{"formula": "decomposition of chemisorbed or physisorbed SiH2F2 to surface-bound SiHF2 and H on Co/Si-terminated CoSi(100)", "xc": "rev-vdW-DF2", "remark": "this method missed its lab check; it probably has a faster way to split", "energy barrier for the surface reaction from the adsorbed initial state [eV]": 0.25, "E_TS relative to the gas-phase reactant [eV]": -0.96}
{"formula": "clean Si(001)-(2×1) with a top layer of Ge", "case": "reaction Sn (second layer) + Ge (top layer) → Sn (top layer) + Ge (second layer) (direct exchange between the top two layers; the two bonded atoms swap places directly, with no adatom or vacancy to help), surface cell area 2.36 nm²", "xc": "rev-vdW-DF2//r²SCAN+rVV10", "remark": "not checked against measurements; a bare dimer is flat rather than buckled in some state", "reaction energy [eV]": -0.24, "reaction energy for forming the product at the most favorable site found [eV]": -0.37}